AuAgO (Cmme) by SevenNet-l3i5 (machine-learned potential) (remark: doubtful: it relaxed to a cell whose proportions differ from the given one's by over 8%) -> average volume per atom 18.4 A^3/atom
4H-ZnS (P63mc) by PBE0 -> calculated energy band gap 3.99 eV [experiment: band gap = 3.85 eV (4H)]
CdZnMg<sub>4</sub>As<sub>4</sub> (P-4m2), superlattice period 1 + 1 by GGA-PBE -> formation energy -0.38 eV per atom
Mo<sub>2</sub>NbTi (C2/m) by DFT-LDA (remark: doubtful: it includes the strain energy of another functional's geometry) -> formation energy -0.07 eV per atom
Ta2SnPbS4 (P-6m2), 2 + 2 superlattice by GGA-PBE (remark: doubtful) -> DOS within ~0.4 eV of E<sub>F</sub> 0.309 states/eV per atom
PtSSe, nanosheet, bilayer, 0° twist, Se atop Se by PBE+D3(BJ) -> interlayer binding energy E<sub>b</sub> of the two sheets 0.555 J m⁻²
Ti2TaCrC2 (P63/mmc) by GGA-PBE -> DOS within ~0.4 eV of E<sub>F</sub> 0.489 states/eV per atom, spin polarisation in the vicinity of the Fermi level 10.20 %, highest spin magnetic moment among all atomic sites 2.547 Bohr magnetons
Cd2ZnHgS2Se2 (Pm), 1 + 1 superlattice by Stillinger-Weber (force field) -> bulk modulus 64 GPa